Computed values

Task: estimate the transition-state theory on RPBE//r²SCAN+rVV10 result for the reaction AsH2* → AsH* + H* (decomposition of an adsorbed fragment; the group's H moves to a surface Si atom that is bonded to its site, and its As atom bonds to a surface Si atom that is bonded to its site) at neighbouring atoms of two dimers in one row (Si-AsH2 and Si-H) on otherwise clean silicon (001)-(2×1) surface (slab model with a 2.36 nm² lateral cell) (remark: r2SCAN+rVV10 missed its lab check on barriers; a state with two lone dangling bonds may have a lower, spin-polarized form; the reference surface isn't in its lowest form).
Answer: log10 of the rate coefficient for crossing the barrier, in s⁻¹, at 400 °C 10.0, log10 of the rate coefficient for crossing the barrier, in s⁻¹, at 600 °C 10.5, log10 of the rate coefficient for crossing the barrier, in s⁻¹, at 800 °C 10.9 and log10 of the rate coefficient for crossing the barrier, in s⁻¹, at 1000 °C 11.1

Q: What does transition-state theory on RPBE//r²SCAN+rVV10 give for the reaction H* + H* → H2(g) (recombinative desorption) at the two atoms of one dimer (Si-H and Si-H) on Si-terminated Ge(001)-(2×1), clean apart from the reaction site, with Si as the top atomic layer (slab model with a 2.56 nm² lateral cell) (remark: r2SCAN+rVV10 missed its lab check on barriers)?
A: The log10 of the rate coefficient for crossing the barrier, in s⁻¹, at 300 °C is -5.9, the log10 of the rate coefficient for crossing the barrier, in s⁻¹, at 400 °C is -3.0 and the log10 of the rate coefficient for crossing the barrier, in s⁻¹, at 500 °C is -0.8.

Task: estimate the transition-state theory on ωB97M-V//r²SCAN+rVV10 result for the reaction O-Zr(NMe2)3* + NH3 → O-Zr(NH2)(NMe2)2* + HNMe2 (co-reactant's ligand exchange; following O-H* + Zr(NMe2)4 → O-Zr(NMe2)3* + HNMe2; the grafted Zr is bonded to one O and one OH of the surface) on α-cristobalite SiO2(101) surface with a single-silanol density of 4.9 nm⁻² (slab model with a 1.63 nm² lateral cell) (remark: r2SCAN+rVV10 missed its lab check on barriers; a barrierless path may exist; a lower path may exist).
Answer: log10 k (s⁻¹) for barrier crossing from the adsorbed state, 300 °C 2.6 and log10 k (s⁻¹) for barrier crossing from the adsorbed state, 400 °C 4.0

Q: What does transition-state theory on HSE06-D3(BJ)//r²SCAN+rVV10 give for the reaction N-H* + SiH(NMe2)3 → N-Si(NMe2)3* + H2 (first ligand exchange) on β-Si3N4(0001) terminated with 6.0 NH2 and 6.0 NH groups per nm² (slab model with a 1.50 nm² lateral cell) (remark: r2SCAN+rVV10 missed its lab check on barriers)?
A: The log10 k (s⁻¹) for barrier crossing from the adsorbed state, 100 °C is -12.1, the log10 k (s⁻¹) for barrier crossing from the adsorbed state, 200 °C is -6.9, the log10 k (s⁻¹) for barrier crossing from the adsorbed state, 300 °C is -3.6 and the log10 k (s⁻¹) for barrier crossing from the adsorbed state, 400 °C is -1.2.

Task: estimate the transition-state theory on HSE06-D3(BJ)//r²SCAN+rVV10 result for the reaction SiH3CH3(g) → SiH2CH3* + H* (dissociative adsorption) at the two atoms of one dimer (bare Si and bare Si) on bare Si(001)-2×1 surface with one Ga atom occupying the closest equivalent top-layer position that has no bond to the site (slab model with a 2.36 nm² lateral cell) (remark: r2SCAN+rVV10 missed its lab check on barriers).
Answer: log10 k (s⁻¹) for barrier crossing from the adsorbed state, 800 °C 10.8 and log10 k (s⁻¹) for barrier crossing from the adsorbed state, 1000 °C 11.0